Calculated properties

Fe2Ni3Pt2 (space group C2/m) | r2SCAN with spin–orbit coupling | m_orb(Fe) for M ∥ [1 0 −0.02] 0.065 Bohr magnetons | m_orb(Pt) for M ∥ [1 0 −0.02] 0.086 Bohr magnetons | orbital moment μ_L of Fe for b-axis magnetisation 0.070 Bohr magnetons | orbital moment μ_L of Pt for b-axis magnetisation 0.100 Bohr magnetons
LaYIr₄ (space group F-43m) | DFT (r2SCAN) | main component V_zz of the EFG tensor at Ir -23.4 ×10²¹ V/m² | electric field gradient asymmetry η at the iridium nucleus 0.00 | magnitude of the Ir quadrupole coupling constant 463 MHz | highest Ir NQR frequency 231 MHz
suolunite (Ca₂Si₂O₅(OH)₂·H₂O) (space group Fdd2), 300 K | DFT (r2SCAN) | phonon frequency below which 50% of the heat is carried 69 cm⁻¹
La₁₂Co₆Te (space group Im-3) | DFT (r2SCAN) | mean spins by Hirshfeld partitioning (Co) 0.77 μB